Computed values

According to r2SCAN+rVV10, KLiPu$_2$Cl$_8$ [P2/m] has a Li–Cl nearest-neighbor distance of 2.55 Å, a Pu–Cl nearest-neighbor distance of 2.66 Å and a K–Cl nearest-neighbor distance of 3.00 Å.
At the DFT (r2SCAN) level, CoZn$_4$ [I4/mmm] shows a Co–Zn nearest-neighbor distance of 2.51 Å and a NN Zn–Zn separation of 2.62 Å.
According to DFT (r2SCAN), Mg$_3$Cu [Pnma] has a Mg–Cu nearest-neighbor distance of 2.65 Å.
According to DFT (r2SCAN), LaNiPt$_4$ [P6/mmm] has a Ni–Pt nearest-neighbor distance of 2.53 Å, a NN Pt–Pt separation of 2.69 Å, a La–Ni nearest-neighbor distance of 3.11 Å and a La–Pt nearest-neighbor distance of 3.11 Å.
According to DFT (r2SCAN), LaCu6Au6 [Immm] has a NN Cu–Cu separation of 2.59 Å, a Cu–Au nearest-neighbor distance of 2.63 Å and a La–Au nearest-neighbor distance of 3.04 Å.
At the DFT (r2SCAN) level, TaW [P4/nmm] shows a NN W–W separation of 2.74 Å and a Ta–W nearest-neighbor distance of 2.80 Å.
At the DFT (r2SCAN) level, LaAc4N5 [I4] shows a La–N nearest-neighbor distance of 2.39 Å and an Ac–N nearest-neighbor distance of 2.57 Å.
At the r2SCAN+rVV10 level, C$_{11}$H$_7$Co$_2$N$_3$O$_7$ [P$\bar{1}$] shows a Co–O nearest-neighbor distance of 2.02 Å.